[linear response in r²SCAN] Mo2S6Ta (space group Cmcm): electron-phonon interaction constant λ = 0.45
[DFT (r2SCAN)] CaPtSi (space group P2_13), (110) surface: E_surf = 1.21 J m-2
[Boltzmann equation in PET-MAD, on a structure that the potential relaxed and DFT didn't] MgBeSe2 (space group I-42d), temperature: 300: mean phonon thermal conductivity κph at 300 K from the Peierls-Boltzmann equation with a learned interatomic potential = 20.19 W m-1 K-1, MLIP-BTE lattice thermal conductivity κL in the best-conducting direction at 300 K = 21.13 W m-1 K-1, Boltzmann-transport lattice thermal conductivity κl along the poorest-conducting direction at 300 K from a machine-learned force field = 18.30 W m-1 K-1, MLIP-based Boltzmann-transport lattice thermal conductivity anisotropy (highest/lowest direction) at 300 K = 1.15, directionally averaged lattice thermal conductivity κL of the isotopically pure crystal at 300 K from the phonon BTE with an ML potential = 22.30 W m-1 K-1, mean frequency-normalised phonon linewidth at 300 K from MLIP-based Boltzmann transport = 0.56 %
[DFT (r2SCAN)] As3B4Si (space group P-43m): rigidity modulus = 102 GPa, modulus of elasticity = 245 GPa
[r²SCAN+U] AgCu2O12Sr2V3 (space group C2/c): net magnetization = 0.00 Bohr magnetons per atom
[r²SCAN+U] O6TiV2 (space group Pmn2_1): site magnetic moment (max.) = 0.79 Bohr magnetons, Js = 0.26 T, lowest energy among non-FM spin configurations, referenced to FM = 7.1 meV per magnetic atom
[r²SCAN+rVV10] BiSb3SiTe3 (space group P-31m), spin polarisation off: ΔEf = -0.11 eV atom⁻¹
[DFT (r2SCAN)] AlCTi2 (space group P4/nmm): V/N = 13.5 Å³/atom
[DFT (r2SCAN)] BaCd2Sb2 (space group P63/mmc): mass density = 6.12 g cm⁻³, signed distance to the hull of all other phases (positive above) = 23 meV/atom, E_coh = 2.53 eV atom⁻¹, electronic density of states at the Fermi level N(EF) = 0.01 per eV per atom
[Boltzmann equation in r²SCAN] MgNd2O6Sn (space group P2_1/c): ratio of coherence conductivity κc to total lattice thermal conductivity κL at 300 K (BTE with the r2SCAN functional) = 7.00 %, highest-to-lowest directional ratio of lattice thermal conductivity κl at 300 K obtained by solving the BTE with r2SCAN force constants = 1.17, lattice thermal conductivity along the least conductive direction at 300 K (BTE, r2SCAN) = 4.62 W m-1 K-1, mean ratio of phonon line width to phonon frequency at 300 K (DFT-BTE, r2SCAN) = 2.30 %, lattice thermal conductivity (κxx + κyy + κzz)/3 at 300 K in r2SCAN = 5.12 W m-1 K-1
[DFT (r2SCAN)] Fe3Gd2Ni7 (space group P2/m): site magnetic moment (max.) = 7.20 Bohr magnetons, Js = 0.23 T, magnitude of the spin polarization at the Fermi level = 49 %, lowest energy among non-FM spin configurations, referenced to FM = -41 meV per magnetic atom
[DFT (r2SCAN)] Sb3Sc4Se (space group Cmmm): rigidity modulus = 45 GPa, modulus of elasticity = 113 GPa
[DFT (r2SCAN)] Bi2OS2 (space group P4/nmm): mass density = 7.50 g cm⁻³, signed distance to the hull of all other phases (positive above) = -7 meV/atom, E_coh = 3.41 eV atom⁻¹
[DFT (r2SCAN)] CoNbPb (space group F-43m), (331) surface, spin polarisation off (remark: may be polar): E_surf = 2.07 J m-2
[DFT (r2SCAN)] Al2Ga3O12Y3 (space group Ia-3d): negative of the reaction energy with ice = 0.05 eV per molecule, first-step mass uptake from ice = 25.0 %
[r²SCAN+U, Reuss's bound at 300 K] OV (space group Pmmn): Reuss bound on the bulk modulus at T = 300 K calculated with r²SCAN+U = 170.5 GPa
[r²SCAN+rVV10] Ba2SSn4Te5 (space group P-3m1): rigidity modulus = 27 GPa, modulus of elasticity = 67 GPa
[r²SCAN+rVV10] CsCu2Te4V (space group Ama2): V/N = 30.7 Å³/atom
[DFT (r2SCAN)] Sc2Ti (space group P6/mmm): root mean square Fermi velocity = 2.91 10⁵ m/s, plasma frequency for light polarized along a = 3.53 eV, ωp,b = 3.53 eV, c-axis plasma frequency = 4.45 eV
[DFT (r2SCAN)] IrNb6Si (space group Pm-3), (201) surface: E_surf = 2.52 J m-2
[hybrid DFT (HSE06)] Gd2Mo3O12 (space group C2/c): calculated smallest direct band-gap energy Eg,dir = 4.70 eV, calculated band gap with SOC = 4.69 eV
[Boltzmann equation in the hybrid HSE06] Ga2GeN4Zn (space group Pmn2_1), temperature: 300, grain: 1000: mean phonon thermal conductivity at 300 K from Boltzmann transport with the HSE06 hybrid functional = 92.24 W m-1 K-1, phonon thermal conductivity κph in the direction where it is lowest, from the Boltzmann equation with HSE06 at 300 K = 90.60 W m-1 K-1, highest-to-lowest directional ratio of lattice thermal conductivity κl at 300 K obtained by solving the BTE with HSE06 = 1.05, avg. phonon linewidth/frequency (300 K, BTE, HSE06) = 0.45 %, κC/(κP + κC) at 300 K (phonon BTE, HSE06) = 0.26 %, average lattice thermal conductivity at 300 K for a grain size of 1000 nm (BTE, HSE06) = 56.07 W m-1 K-1
[DFT (r2SCAN)] B5CMg3 (space group R32): mass density = 2.82 g cm⁻³, signed distance to the hull of all other phases (positive above) = -2 meV/atom, E_coh = 5.04 eV atom⁻¹, electronic density of states at the Fermi level N(EF) = 0.09 per eV per atom
[r²SCAN with the coupling to phonons] Ti7MoN8 (space group R3m): Sommerfeld constant γ from r2SCAN = 25.04 mJ/(mol K²)
[HSE06+D3] B2O3 (space group P2_12_12_1): net magnetization = 0.00 Bohr magnetons per atom
[DFT (r2SCAN)] Ag2As2O12SiThZn2 (space group C2/c): net magnetization = 0.00 Bohr magnetons per atom
[r²SCAN+rVV10] Cd6Cu3In3S14Sn2 (space group P1): mass density = 4.72 g cm⁻³, signed distance to the hull of all other phases (positive above) = 31 meV/atom, E_coh = 3.45 eV atom⁻¹
[DFT (r2SCAN)] C3Hf2N11Si8SmYb (space group P1): mass density = 6.20 g cm⁻³, signed distance to the hull of all other phases (positive above) = 21 meV/atom
[DFT (r2SCAN)] SnGeSiO6 (space group P312), (2-1-12) surface: E_surf = 1.66 J m-2
[DFT (r2SCAN)] Hf2MgN4Y (space group Imma): V/N = 12.1 Å³/atom
[r²SCAN+U] V2W2O11 (space group P-1): mass density = 5.51 g cm⁻³, signed distance to the hull of all other phases (positive above) = 23 meV/atom
[r²SCAN+U] Ba2Cl6Fe4O10PbSr4 (space group P4/mmm): V/N = 18.5 Å³/atom